Simulation summary

CaYMgNbO6 (space group P21, No. 4) by r²SCAN => G 86 GPa, Young's modulus E 218 GPa
Al4GeC2 (space group C2/m, No. 12) by r²SCAN => magnetization M 0.0 μ_B/atom